{"formula": "amorphous InGaZnO4 of low density (5.53 g/cm³)", "case": "O atom (bonded to 1 In, 1 Ga and 1 Zn; 2.84 Å from the defect) at an O vacancy holding one H (charge +1; as H on metal; the missing O was bonded to 3 In and 1 Ga; nearest metals Ga at 1.9 Å, In at 2.5 Å, In at 2.5 Å, In at 2.6 Å and Ga at 3.3 Å)", "xc": "r²SCAN", "remark": "such values missed their lab check; a learned potential made the glass", "quadrupole coupling C_Q of ¹⁷O [MHz]": 5.15, "field-gradient asymmetry η": 0.72}